DFT results

* TaAl in P4/mmm, No. 123, [001] axis strained uniaxially by -1%: revPBE average DOS within approximately ±0.2 eV of the Fermi level 0.382 states/eV per atom
* MnNiSe2 in R-3m, No. 166: r2SCAN average DOS within approximately ±0.2 eV of the Fermi level 0.760 states/eV per atom, avg. Fermi velocity vF 4.058 10⁵ m/s, electron spin polarization in an energy window around EF -42.29 %, maximum site-projected spin moment 4.192 μ_B
* TiVO4 in Cmmm: r2SCAN average DOS within approximately ±0.2 eV of the Fermi level 0.437 states/eV per atom, electron spin polarization in an energy window around EF 100 %, maximum site-projected spin moment 1.037 μ_B
* VSnSe4 in P-3m1, No. 164: LDA average DOS within approximately ±0.2 eV of the Fermi level 0.458 states/eV per atom, electron spin polarization in an energy window around EF 63.16 %, maximum site-projected spin moment 1.174 μ_B